DFT results

MgCd2S2Se in P3m1 by PET-OMat-S (machine-learned potential) → atomic volume 26.4 Å^3/atom
Tl2Ga2Se3Te in P3m1 by DFT-LDA → atomic volume 27.7 Å^3/atom